{"compound": "FeNi₃Be₂", "space_group": "P4/mmm", "method": "r²SCAN", "volume [A^3/atom]": 10}
{"compound": "Cs2MgF4", "space_group": "I4/mmm", "method": "HSE", "calculated Eg (direct) [eV]": 8.60}